Calculations on Ca1 Ce1 Rb2 S4 in P2/m with r²SCAN + spin-orbit coupling yield a spin splitting ΔE_VB of 0.00 meV, a spin-splitting coefficient α_VB of 0.00 eV Å, a spin splitting of the conduction band of 0.00 meV and a spin-splitting parameter α of the conduction band of 0.00 eV Å.